- gaseous GeCl2(NCMe), name: (acetonitrile)dichlorogermanium: G0W0@ωB97X-D3(BJ)//ωB97X-D3(BJ) (remark: not checked against measurements) binding energy of occupied level 12 (counted from the highest, with levels of like energy grouped) 23.5 eV, binding energy of occupied level 13 (counted from the highest, with levels of like energy grouped) 24.3 eV, binding energy of occupied level 14 (counted from the highest, with levels of like energy grouped) 26.0 eV, binding energy of occupied level 15 (counted from the highest, with levels of like energy grouped) 29.9 eV
- germanium, gallium-vacancy complex, at the measured lattice, charge -2, spin 1/2, about Cs symmetry, nucleus: Ge with 4 Ge at 2.45 Å, 4.29 Å from the atom with the most spin, mean of 2 alike: DD-PBE0 on HSE06 geometries (remark: probably depends on the cell's size; sensitive to the k-mesh) net spin on the atom (in its Voronoi cell) 0.017 electrons
- a-In-Zn-O (cation ratio In:Zn = 5:1), O atom (bonded to 2 In and 2 Zn; 3.90 Å from the defect) at an O vacancy (charge 0; the missing O was bonded to 3 In; nearest metals In at 1.8 Å, In at 1.9 Å, In at 2.2 Å, Zn at 3.4 Å and Zn at 3.5 Å): LAK on r²SCAN geometries (remark: such values missed their lab check; a learned potential made the glass; it may ionize in a larger cell; includes a lasting rearrangement of the glass) quadrupole coupling C_Q of ¹⁷O 3.23 MHz
- cubic diindium trioxide, complex of gallium at the indium position and hafnium at the indium position, charge +1, on the In site with 6 O at 2.18 Å and the In site with 6 O at 2.13 to 2.23 Å, atom: O with 1 Hf at 2.06 Å, 1 Ga at 2.13 Å and 2 In at 2.28 to 2.29 Å, 2.1 Å from the defect: PBEsol ΔSCF on r²SCAN geometries (remark: such values missed their lab check) core-level O 1s binding-energy shift (relative to the perfect crystal) 0.39 eV
- amorphous In-Ga oxide (In:Ga = 1:1), O atom (bonded to 2 In and 1 Ga; to 3 In and 1 Ga without the defect; 2.87 Å from the defect) at an O vacancy with one H 3.3 Å away (charge -1; as H on metal; the missing O was bonded to 1 In and 2 Ga; the metals nearest to the vacant site are In at 1.5 Å, Ga at 1.7 Å, Ga at 2.7 Å, Ga at 3.5 Å and In at 3.7 Å): HSE06 on r²SCAN geometries (remark: such values missed their lab check; a learned potential made the glass; metals trap two of the electrons, and in HSE06 such forms are almost never as stable as charge +1) quadrupole coupling C_Q of ¹⁷O 4.40 MHz
- a single Ir adatom on Pt(111): RPBE (remark: the same calculation in r2SCAN+rVV10 missed its lab check on metal adatoms) adsorption energy from the free atom (negative if bound) -4.309 eV
- monoclinic zirconium(IV) oxide (P2_1/c, No. 14), complex of chlorine at the oxygen position and yttrium at the zirconium position, charge state +1, total spin 1/2, O site with CN = 3 (avg. O–Zr 2.09 Å), point group ≈ C1: DD-PBE0 on HSE06 geometries (remark: this charge is never the stable one) net spin on all the Cl atoms 0.14 electrons, net spin on all the O atoms 0.87 electrons, net spin on all the Y atoms 0.00 electrons, net spin on all the Zr atoms -0.01 electrons
- gaseous BCl2(NiPr2), name: dichloro(diisopropylamino)borane: binary-encounter-Bethe (BEB) theory on G0W0 levels//ωB97X-D3(BJ) (remark: not checked against measurements) total electron-impact ionization cross section at 70 eV 28.0 Å², total electron-impact ionization cross section at 100 eV 27.1 Å², total electron-impact ionization cross section at 200 eV 21.2 Å², total electron-impact ionization cross section at 500 eV 12.3 Å², total electron-impact ionization cross section at 1000 eV 7.43 Å²
- Si3N4 on the polar faces of GaN, N atom (bonded to 4 Ga at 1.90 to 2.01 Å; 2.3 Å from the defect's centre; 6.0 Å into the GaN from the interface at the N face (000-1) of GaN) at interstitial H (charge -1; 4.6 Å into the GaN from the interface at the N face (000-1) of GaN) in a stack: r²SCAN ΔSCF on HSE06 geometries (remark: atoms' shifts narrowly missed their lab check; one small model of the interface) core-level N 1s binding-energy shift (relative to the same atom without the defect) -0.69 eV
- O penetration into Rh(111), O_ads → O_sub for the weakest-bound of 8 adatoms per cell (14.2 atoms nm⁻²), minimum-energy sites, subsurface site taken within the first 2.15 Å, coadsorbates staying on the surface: r²SCAN+rVV10 on rescaled rev-vdW-DF2 geometries (remark: not checked against measurements; the slab may have a lower magnetic state; the saddle leads to a state with a displaced host atom) overall barrier (without zero-point energy) 2.75 eV
- gaseous Mo(NtBu)2(NMe2), name: bis(tert-butylimido)(dimethylamido)molybdenum: G0W0@ωB97X-D3(BJ)//ωB97X-D3(BJ) (remark: not checked against measurements) binding energy of occupied level 25 (counted from the highest, with levels of like energy grouped) 27.2 eV
- bixbyite yttrium sesquioxide, complex of calcium at the yttrium position and hafnium at the yttrium position, charge +1, spin 1/2, on the Y site with 6 O at a mean 2.28 Å and the Y site with 6 O at a mean 2.28 Å, about C1 symmetry, nucleus: O with 4 Y at 2.22 to 2.37 Å, 2.99 Å from the atom with the most spin: HSE06 net p spin on the atom (in its PAW sphere) 0.037 electrons
- zirconium boride (P6/mmm, No. 191), silicon at the zirconium position: r2SCAN (remark: not checked against measurements; may not be converged with the cell's size) solution energy (against bulk Si and bulk Zr) 6.35 eV
- reactant complex of the gas-phase protolysis NiCp2 + CH3SH → Ni(CH3S)Cp + CpH, triplet spin state: r²SCAN-D4//ωB97X-D3(BJ) (remark: not checked against measurements) enthalpy at 298 K relative to the separated reactants -9.4 kJ/mol
- one Pb adatom on free-standing monolayer 1T-PtSe2 with one Pt vacancy: r²SCAN+rVV10 (remark: this method missed its lab check; the atom pulls one of the sheet's from its place) energy relative to the free atom (at the transition state for passing through) -2.59 eV, energy relative to bulk Pb (at the transition state for passing through) 0.51 eV, energy relative to an adatom on the pristine sheet (at the transition state for passing through) -1.05 eV
- a-In-Zn-O (cation ratio In:Zn = 1:5), O atom (bonded to 4 Zn; 2.79 Å from the defect) at two interstitial H from a split H2 (charge 0; as one H on metal and a hydroxyl; the metals nearest to either H are Zn at 1.6 Å, Zn at 2.4 Å, Zn at 2.5 Å, In at 2.6 Å and In at 2.7 Å): r2SCAN (remark: such values missed their lab check; a learned potential made the glass; includes a lasting rearrangement of the glass) quadrupole coupling C_Q of ¹⁷O -0.79 MHz, field-gradient asymmetry η 0.65
- amorphous HfO2 on amorphous SiO2, O atom (bonded to 3 Hf at 1.99 to 2.14 Å; 2.2 Å from the defect's centre; 5.0 Å into the amorphous HfO2 from the other interface) at interstitial H (charge -1; 5.2 Å into the amorphous HfO2 from the interface) in a stack: PBEsol ΔSCF on HSE06 geometries (remark: atoms' shifts narrowly missed their lab check; one small model of the interface; includes a wider rearrangement of the stack) core-level O 1s binding-energy shift (relative to the same atom without the defect) -0.14 eV, initial-state part of the O 1s shift (relative to the same atom without the defect) -0.17 eV, final-state (screening) part of the O 1s shift (relative to the same atom without the defect) 0.03 eV
- rhodium aluminide (Pm-3m, No. 221), vacancy-mediated migration of zirconium, Al sublattice, paired with V_Al, rich limits at the elemental references or the onset of spontaneous vacancy formation, other compounds not considered: r2SCAN (remark: this method missed its lab check; diffusion in real samples may be far faster) activation energy of diffusion with equilibrium vacancies (Rh-rich) 2.26 eV, activation energy of diffusion with equilibrium vacancies (Al-rich) 4.04 eV
- SiH2Cl2* → SiH2Cl* + Cl* step on Si-terminated NbSi2(10-12) at a N(CH3)2 precoverage of 3.9 nm⁻², surface cell area 1.53 nm²: optB88-vdW//rev-vdW-DF2 (remark: the same calculation in rev-vdW-DF2 missed its lab check on clean surfaces' barriers; an adsorbed state may be short-lived; it may split as it lands; the barrier may be far too high, as the path may not begin at the reactant's lowest pose; the layer rearranges into a higher form than its reference, and a lower one may exist; getting through the layer probably has a higher barrier; the saddle is mainly another motion than the bond's breaking; further bonds break past the saddle) activation barrier from the adsorbed reactant 0.68 eV
- an extra Fe atom in organosilicate glass (SiCOH) with two methyl groups to three Si, mean over cells' lowest sites: PBEsol on r²SCAN geometries (remark: not checked against measurements; the glass is a bond-switching model; an electronic state is unsure) transition level above valence band (+2/+1) 1.67 eV, transition level above valence band (+1/0) 3.32 eV
- zinc monoxide, chromium at the zinc position, charge +1, spin 3/2, about Cs symmetry, nucleus: O with 1 Cr at 1.91 Å and 3 Zn at 1.99 to 2.04 Å, 1.91 Å from the atom with the most spin, mean of 2 alike: r²SCAN on HSE06 geometries (remark: in a test radical the isotropic part was over 25% off the all-electron value) isotropic ¹⁷O hyperfine coupling a -11.9 MHz, axial ¹⁷O hyperfine coupling b (A∥ = a + 2b) -2.43 MHz
- a single Mn adatom on bare NiAl(110): rev-vdW-DF2 (remark: the same calculation in r2SCAN+rVV10 missed its lab check on barriers) hopping diffusion barrier in the easiest direction 0.423 eV, hopping diffusion barrier in the second easiest direction 0.524 eV
- theta-aluminum(III) oxide (C2/m, No. 12), nitrogen at the oxygen position, on O bonded to 3 Al at 1.83 Å on average, magnetization 1 μB per cell at charge +2 and 0 μB per cell at charge +1, not the lowest-energy form at charge +1: HSE06 (remark: such energies were too low in their lab check) vertical emission energy if radiative (electron capture at charge +2) 3.13 eV, vertical photoionization energy (hole release from charge +2) 3.45 eV
- SiH2(GeH3)-H + H2SO5 reaction (aqueous Si-H oxidation, cluster model of SiGe), 3 more explicit waters, c(etchant) = 1 mol/L, etchant preassembled, oxidation in one step: ωB97M-V/SMD//B3LYP-D4 (remark: this method missed its lab check; B3LYP-D4 and ωB97M-V disagree, so the saddle may be misplaced; probably too high, as this functional overestimates saddles with a long O-O bond) Gibbs energy barrier at 25 °C (largest rise from the reactants or any minimum reached first) 145.8 kJ/mol, log10 of the Eyring rate per bond in s⁻¹ (25 °C, 1 mol/L of preassociated etchant) -12.7
- amorphous In-Ga oxide (In:Ga = 2:1), O atom (bonded to 2 In and 2 Ga; 3.04 Å from the defect) at interstitial H (charge +1; as a hydroxyl; nearest metals In at 2.4 Å, In at 2.4 Å, In at 2.7 Å, Ga at 2.7 Å and Ga at 2.9 Å): LAK on r²SCAN geometries (remark: such values missed their lab check; a learned potential made the glass; the sign means little, as η is near 1) quadrupole coupling C_Q of ¹⁷O -2.31 MHz
- bixbyite scandium sesquioxide, molybdenum at the scandium position, substitutional site 8a, coordination number 6 with O ligands, mean bond length at the site 2.12 Å: r2SCAN Bader charge of the Mo atom (defect charge -2) 1.22 e
- amorphous InGaZnO4 with 6.9 OH/nm², band of the torsion of OH bonded to Ga (one mode per cell) at the reacting site before the step O-H* + Si2Cl6 → O-Si(SiCl3)Cl2* + HCl (SiCl3 = trichlorosilyl), cell area 1.2 nm²: r²SCAN+rVV10 (remark: not checked against measurements; one small patch, and a learned potential made the glass) infrared intensity (per cell, field normal to the surface) 23 km/mol
- AlCl3* → AlCl2* + Cl* on Ni(111): harmonic transition-state theory on optB88-vdW//rev-vdW-DF2 (remark: the same calculation in rev-vdW-DF2 missed its lab check on barriers; it probably has a faster way to split; DFT didn't follow the whole path) log10 of the forward rate constant in s⁻¹ (200 °C) 12.0, log10 of the forward rate constant in s⁻¹ (300 °C) 12.0, log10 of the forward rate constant in s⁻¹ (400 °C) 12.1, log10 of the backward rate constant in s⁻¹ (300 °C, per site at unit coverages) 10.4, log10 of the reaction probability per collision from the gas (300 °C) 0.0
- zinc-blende ZnS (F-43m, No. 216), bromine at the sulfur position, dopant-favourable growth limit, (Δμ_Br, Δμ_S) = (-1.57, -1.97) eV with respect to the elements: r²SCAN with HSE06 band edges + a hydrogenic model with r²SCAN's band mass (remark: not checked against measurements) formation energy with Fermi level at valence band top (charge 0) 1.90 eV
- an As vacancy near the interface of HfO2 on In-terminated InAs(001), 8.1 Å into the InAs from interface 1, the upper cation-terminated (001) face of InAs against HfO2, at a site bonded to 4 In: HISS (remark: one site in one model; one charge is only metastable; the same calculation in HSE06 missed its lab check) transition level above valence band of InAs (+1/0) 0.99 eV, transition level above valence band of InAs (+1/-1) 0.90 eV, transition level above valence band of InAs (0/-1) 0.80 eV, transition level above valence band of InAs (-1/-2) 1.42 eV
- a regular Si-O bond near the interface of amorphous SiO2 on β-Ga2O3(-201), 1.7 Å into the amorphous SiO2 from interface 1, total charge 0, reaction: Si-O + H2O → Si-OH + H-O: r²SCAN+rVV10 + transition-state theory with a kT/h prefactor (remark: one path at one site in one model; the bonds that change differ from those named; not checked against measurements) log10 of the zero-point-corrected reverse rate per second (at 125 °C) -2.0, log10 of the zero-point-corrected reverse rate per second (at 400 °C) 4.3
- amorphous In-Zn oxide (In:Zn = 1:2), Zn atom (bonded to 3 O; to 4 O without the defect; 3.21 Å from the defect) at interstitial H (charge -1; as a hydroxyl; nearest metals Zn at 2.4 Å, Zn at 2.5 Å, In at 2.9 Å, Zn at 3.0 Å and In at 3.1 Å): r2SCAN (remark: not checked against measurements; a learned potential made the glass; it may ionize in a larger cell; metals trap two of the electrons, and in HSE06 such forms are almost never as stable as charge +1; includes a lasting rearrangement of the glass; without the cell's charged background, about 0.2 eV higher per unit of positive charge; with the core hole its sign may differ) initial-state Zn 1s binding-energy shift (relative to its element's mean in the defect-free film) 0.49 eV, initial-state Zn 1s binding-energy shift (relative to the same atom without the defect) 0.30 eV